{"compound": "second transition state in the aqueous cleavage of the Ga-Sb bond of GaCl2(H2O)-SbH2 (a cluster model of GaSb) by acid hydrolysis with H3O⁺", "system": "3 further explicit waters, etchant at 1 mol/L, hydrolysis; at this point: Ga-Sb breaks", "method": "ωB97M-V/SMD//B3LYP-D4", "Wiberg bond index of the Ga–Sb bond to the leaving group": 0.59, "IAO atomic charge at the Ga centre [e]": 0.90, "IAO charge on the leaving Sb [e]": 0.62}
{"compound": "second transition state for Ga–Sb bond cleavage in Ga(OH)2(H2O)-SbH2 (GaSb cluster model) by H3PO4 in aqueous solution", "system": "3 further explicit waters, etchant at 1 mol/L, a path on which the metal first binds the new group; at this point: 2 H transfers", "method": "ωB97M-V/SMD//B3LYP-D4", "Wiberg bond index of the Ga–Sb bond to the leaving group": 0.86, "IAO atomic charge at the Ga centre [e]": 1.06, "IAO charge on the leaving Sb [e]": 0.47}
{"compound": "GaCl2(H2O)–SbH2 molecule in water", "system": "starting species, no attack yet on the dash-marked bond", "method": "ωB97M-V/SMD//B3LYP-D4", "Wiberg bond index of the Ga–Sb bond to the leaving group": 1, "IAO atomic charge at the Ga centre [e]": 0.66, "IAO charge on the leaving Sb [e]": 0.21, "E(HOMO) [eV]": -8.748, "LUMO energy (may be a diffuse state) [eV]": 0.422}
{"compound": "transition state 2 for aqueous-phase rupture of the Ga–Sb bond by H₂O in a GaCl2(H2O)-SbH2 cluster representing GaSb", "system": "3 further explicit waters, in pure water, hydrolysis; at this point: Ga-Sb breaks", "method": "ωB97M-V/SMD//B3LYP-D4", "Wiberg bond index of the Ga–Sb bond to the leaving group": 0.44, "IAO atomic charge at the Ga centre [e]": 0.92, "IAO charge on the leaving Sb [e]": 0.53}